{"formula": "zincblende GaP", "sg": "No. 216", "case": "antisite phosphorus on the gallium sublattice, charge state -1, total spin 1/2, approximate point group C3v", "xc": "HSE06", "total spin population on the Ga atoms [electrons]": 0.14, "total spin population on the P atoms [electrons]": 0.86}